Q: What does DFT (r2SCAN) give for Ti6In2Al2N3 (space group R-3m, #166)?
A: The V/N is 14.3 Å³/atom.

Task: estimate the DFT (r2SCAN) result for the (101) facet of Ca2CuAlO3S (space group P4/nmm, #129).
Answer: surface energy per unit area 1.07 J/m2